Calculated properties

compound  symmetry  theory  result
Ta2RhAu3  Pm  DFT-r2SCAN  mass per unit volume 17.56 g/cc; mean nearest-neighbour distance 2.771 Å; mean interatomic distance between rhodium and its 12 nearest neighbouring atoms 2.860 Å; mean interatomic distance between gold and its 12 nearest neighbouring atoms 2.869 Å
RbCuSe  No. 187  DFT-HSE06  mass per unit volume 4.747 g/cc; mean nearest-neighbour distance 2.808 Å; a-axis length 4.219 Å; unit-cell edge length c 5.173 Å; average of the 12 shortest interatomic distances from the Rb site 3.553 Å